First-principles data

Compound, Space group, Case, Theory, dNN(Rh–Se) at q = -1 [Å], Magnitude of the Rh displacement from its lattice site for defect charge -1 [Å]
MgZn3Se4, P-43m, "Rh on Zn's site, an ordered alloy", r2SCAN meta-GGA, 2.50, 0.29